Calculated properties

Experiment gives unstrained SeZn (F-43m) a band gap of 2.8 eV (bulk). At the GW (G0W0 from PBE) level, SeZn ((110)-plane biaxial strain: +3%, cell clamped out of plane) shows a calculated band gap E_g of 2.0 eV. According to r²SCAN, AlCu (space group P63/mmc) has a C13 of 75.86 GPa, a C33 of 268.3 GPa, a C44 of 56.43 GPa, a VRH Poisson's ratio of 0.294, a polycrystalline longitudinal sound velocity of 6.037 km/s and a transverse wave speed c_T in a polycrystalline solid of 3.258 km/s.